Simulation summary

With BEEF-vdW on rescaled rev-vdW-DF2 geometries, we obtain for subsurface F interstitial in Rh(100) (weakest-bound F at 10.4 atoms/nm² (6/cell), most stable site at 2.15–4.3 Å depth, others still adsorbed) (remark: the same calculation in rev-vdW-DF2 missed its lab check on pure metals) an energy difference ΔE with respect to F at the surface adsorption site of 4.39 eV.